Calculated properties

* Zn₂Mg₂SeTe₃ (Pmm2), [001]–[010] shear strain: +1.8%: PBE0@PBE computed energy gap 2.7 eV
* Cu₃Ni (R3̄m): PBEsol computed energy gap 0.0 eV [observed: Cu0.75Ni0.25 (alloy, Fm-3m): band gap 0 eV (metallic, no gap)]